Computed values

r2SCAN gives a neutral missing rhodium atom (next to 6 Al and 3 Th) in trigonal AlRhTh (space group P31m, No. 157) (27-atom simulation cell) a near-Fermi-level density of states (DOS, window half-width ≈ 0.4 eV) of 0.653 states/eV per atom.